First-principles data

Task: estimate the r2SCAN+rVV10 result for (001)-oriented polar orthorhombic HfO₂ (space group Pca2_1) between short-circuited titanium-terminated TiC(111) electrodes (8 cation planes thick, rock-salt TiC strained to fit the film, abrupt single-domain model, polarization counted from cubic fluorite, at the interface that the polarization points toward) (remark: not checked against measurements; the film became distorted at an interface; the film reconstructed here).
Answer: area-normalised count of contacts from film oxygen to electrode titanium 22.9 per nm², minimum O(film)–Ti(electrode) interatomic distance d_min 2.09 Å, mean interfacial bond length between film O and electrode Ti 2.24 Å, area-normalised count of contacts from film hafnium to electrode titanium 25.5 per nm², minimum Hf(film)–Ti(electrode) interatomic distance d_min 2.90 Å and mean interfacial bond length between film Hf and electrode Ti 3.32 Å

Task: estimate the B3LYP-D4/C-PCM result for the second transition state in the aqueous cleavage of the Ga-O bond of Ga(OH)2(H2O)-OSi(OH)3 (a cluster model of a silicate of Ga) by H3PO4 (3 further explicit waters, etchant at 1 mol/L, a path on which the metal first binds the new group; at this point: H transfer).
Answer: gallium–oxygen separation along the bond to the leaving group 1.843 Å and imaginary-mode frequency νi (magnitude) 499 1/cm

Q: What does r2SCAN give for Cd migration by the vacancy mechanism in RhAl in Pm-3m (on Rh's site, paired with a vacancy of Rh)?
A: The net atomic charge of Cd from Bader analysis, lowest-energy state is -0.50 e, the magnetic moment of Cd in the lowest-energy state is 0 Bohr magnetons, the ΔV_rel (ground state) is 3.7 Å3, the closest Cd-Al contact in the lowest-energy structure is 2.68 Å and the closest Cd-Rh contact in the lowest-energy structure is 2.94 Å.

Q: What does ωB97M-V/C-PCM//B3LYP-D4 give for the aqueous cleavage of the Si-O bond of Si(CH3)3-OH (a cluster model of a low-k organosilicate) by water (3 further explicit waters, in pure water, direct path with no adduct) (remark: this method missed its lab check; the change with temperature is unreliable)?
A: The lg(k/s⁻¹) per bond from Eyring theory in pure H2O at 80 °C is -12.5 and the lg(k/s⁻¹) per bond from Eyring theory in pure H2O at 160 °C is -9.4.

Task: estimate the binary-encounter-Bethe (BEB) theory on G0W0 levels//ωB97X-D3(BJ) result for gaseous W(NtBu)(NMe2)2 (name: (tert-butylimido)bis(dimethylamido)tungsten) (remark: not checked against measurements).
Answer: Maxwellian electron-impact ionization rate coefficient at Te = 2 eV 3.6e-15 m³/s, Maxwellian electron-impact ionization rate coefficient at Te = 3 eV 1.6e-14 m³/s, Maxwellian electron-impact ionization rate coefficient at Te = 5 eV 7.3e-14 m³/s and Maxwellian electron-impact ionization rate coefficient at Te = 10 eV 3.1e-13 m³/s

Task: estimate the TASK result for a missing Si atom close to the Si₃N₄/Si(001) heterointerface (9.3 Å into the Si from interface 1, at a site bonded to 4 Si) (remark: one site in one model; one charge is only metastable; the same calculation in HSE06 missed its lab check).
Answer: thermodynamic transition level ε(+2/+1) relative to the Si valence band maximum -0.40 eV

Task: estimate the r2SCAN molecular dynamics result for one impact of a neutral 25 eV Ar atom on α-cristobalite SiO2(101) with 4.9 single silanols per nm², after adding 2.5 HF per nm² (incident along the normal, aimed at a point 0.1 Å from the highest Si atom, on a line that passes 0.65 Å from F 0.4 Å above the top and 0.10 Å from Si 1.1 Å below the top, slab at 0 K, depths below the host's highest atom, negative above it) (remark: one trajectory, not a mean).
Answer: instantaneous depth of the bombarding particle 1.2 fs into the trajectory -3.53 Å, instantaneous depth of the bombarding particle 7.1 fs into the trajectory -2.88 Å, instantaneous depth of the bombarding particle 13 fs into the trajectory -2.24 Å, instantaneous depth of the bombarding particle 20.4 fs into the trajectory -1.54 Å, instantaneous depth of the bombarding particle 30.8 fs into the trajectory -0.95 Å and instantaneous depth of the bombarding particle 43.4 fs into the trajectory -0.47 Å

Q: What does r2SCAN+rVV10 give for vacancy-compensated Be-doped HfO₂ in the antipolar Pbca structure, 3.12% Be on cation sites, 1.56% V_O on O sites (clamped to the polar phase's (111) plane at +2% biaxial strain, in its own lowest orientation, one quasi-random Hf31BeO63 cell)?
A: The Bader charge of Be (average) is 1.76 e, the Bader charge of Hf (average) is 2.73 e and the Bader charge of O (average) is -1.37 e.